First-principles data

W3Ni4FeO16 [C2] | PBE+U | magnetic moment: 0.5 μB per atom
FeMnCdPb [P4mm], at 6 GPa | LDA | magnetic moment: 1.3 μB per atom
manganese bismuth [P63/mmc], +2.4% biaxial strain parallel to (0001), zero out-of-plane strain | r²SCAN | magnetic moment: 1.9 μB per atom; vs expt.: unstrained MnBi (P63/mmc): saturation moment per atom = 1.98 μB (0 K)
VHf2N3 [I4/mmm], lattice parameters set to Hf2ZrN3 values | PBEsol | magnetic moment: 0.3 μB per atom